Simulation summary

Within r2SCAN+U, a (010) slab of orthorhombic Mn2V3O8 (#29) (on: anion) is found to have an adsorption energy of atomic hydrogen on a surface anion of -0.73 eV.

Sc2FeSi2 (C2/m) was studied in r2SCAN, where its E_form equals -0.72 eV/atom.